[DFT-r2SCAN] Li₂TiN₂ (space group P3̄m1): rigidity modulus = 127 GPa, elastic modulus (E) = 291 GPa
[DFT-HSE06] magnesium germanium arsenide (space group I4̄2d): p-type Fermi surface complexity factor calculated with the HSE06 hybrid functional = 0.9, minimum effective mass of holes over all directions at the HSE06 level = 0.21 m₀, HSE06 hole effective mass along the heaviest direction = 0.48 m₀, HSE06 minimum direct VB1–VB2 splitting near the VBM = 0.12 eV, assured hole Fermi surface complexity factor (HSE06) = 0.9, assured m*_DOS,h (HSE06) = 0.32 m₀